Calculated properties

1. tetragonal La$_{8}$Fe$_{4}$Ti$_{4}$P$_{3}$N$_{12}$S (P4mm, No. 99): r2SCAN formation energy from the elements -1.54 eV/atom
2. monoclinic Sr$_{2}$Ca$_{2}$NiMnNb$_{2}$O$_{12}$ (Cc, No. 9), (110) face: r2SCAN (remark: may be polar) E$_{surf}$ 1.21 J m⁻²
3. tetragonal Mn$_{2}$FeCo (P4/mmm, No. 123): r2SCAN magnetic moment 0.00 Bohr magnetons per atom
4. NbMoMnB2 (P4/mbm), (101) surface: r2SCAN electron work function 4.44 eV
5. orthorhombic In$_{2}$Sn$_{2}$S$_{5}$ (Cmc2$_{1}$, No. 36): r2SCAN+rVV10 atomic volume 23.3 Å^3/atom
6. trigonal K$_{2}$LiIrH$_{6}$ (P$\bar{3}$m1, No. 164): HSE06 calculated min. direct gap 4.69 eV, calculated band gap with SOC 4.30 eV
7. tetragonal Cd$_{2}$TeSe (P$\bar{4}$m2, No. 115), (110) face: r2SCAN+rVV10 E$_{surf}$ 0.47 J m⁻²
8. CrH3 (R-3c): r2SCAN+rVV10 magnetic moment 0.00 Bohr magnetons per atom
9. trigonal Sc$_{2}$MgGeP$_{4}$ (P3m1, No. 156): r2SCAN+rVV10 formation energy from the elements -0.95 eV/atom
10. Mg3HfO5 (Pc): r2SCAN atomic volume 10.6 Å^3/atom
11. orthorhombic ZrReB$_{3}$ (Cmcm, No. 63): r2SCAN density ρ 10.15 g/cm3, formation energy with respect to competing phases 111 meV per atom, cohesive energy 7.03 eV/atom, electronic density of states at the Fermi level N(E$_{F}$) 0.34 per eV per atom
12. monoclinic Cu$_{5}$I$_{2}$O$_{12}$ (C2/m, No. 12): r2SCAN+U density ρ 5.41 g/cm3, formation energy with respect to competing phases 42 meV per atom
13. orthorhombic NbCoAl (Imma, No. 74): r2SCAN calculated energy band gap 0.00 eV
14. KTi2F7 (I4/mmm): r2SCAN bulk modulus K 53 GPa
15. monoclinic Tl$_{4}$TiO$_{4}$ (P2$_{1}$/c, No. 14): r2SCAN+rVV10 calculated energy band gap 2.01 eV
16. trigonal Zn$_{2}$InCrS$_{5}$ (P3m1, No. 156): r2SCAN+rVV10 maximum local magnetic moment 2.82 μB, magnetisation μ$_{0M}$ 0.00 T, energy of the lowest non-ferromagnetic order relative to the ferromagnetic state -5 meV per magnetic atom
17. tetragonal BaWS$_{4}$ (I4$_{1}$/a, No. 88): r2SCAN+rVV10 calculated min. direct gap 1.79 eV
18. Ba3Sn4Ge2 (P-3m1), start: HSE06: G0W0 from HSE06 with spin-orbit coupling classification margin from one-shot GW 0.80 eV, signed inversion gap at the G0W0 level (negative when bands are inverted) -0.92 eV, persistent inversion energy in the single-shot GW approximation -0.80 eV
19. NbTeF2 (R-3): r2SCAN+rVV10 formation energy from the elements -2.07 eV/atom
20. triclinic FeNb$_{5}$O$_{14}$ (P$\bar{1}$, No. 2): r2SCAN shear modulus of elasticity 56 GPa, Young's modulus (Y) 150 GPa
21. Hf3Nb2Fe5Sb5 (Imm2): r2SCAN shear modulus of elasticity 79 GPa, Young's modulus (Y) 199 GPa
22. Ba2OsO3N (Cmcm): r2SCAN, at 300 K with vibrations vibrationally corrected r²SCAN volume at 300 K 15.43 Å^3/atom
23. Mg5Fe3H20 (Cm): r2SCAN density ρ 2.59 g/cm3, formation energy with respect to competing phases 48 meV per atom, cohesive energy 2.68 eV/atom
24. trigonal Cr$_{2}$Se$_{3}$ (dichromium triselenide) (P$\bar{3}$1c, No. 163): r2SCAN density ρ 5.53 g/cm3, formation energy with respect to competing phases -26 meV per atom, cohesive energy 3.75 eV/atom, electronic density of states at the Fermi level N(E$_{F}$) 0.03 per eV per atom; vs lab value: Cr2Se3 (M (monoclinic, I2/m), C2/m): density 5.84 g/cm³ (X-ray density); Cr2Se3 (phase not stated): cohesive energy 3.47 eV per atom (heats of formation)